{"formula": "NaBiSeS", "sg": "I41md", "xc": "mBJ", "remark": "doubtful: the k-points may have missed a band edge, or a crossing of bands", "me* [m_e]": 0.15}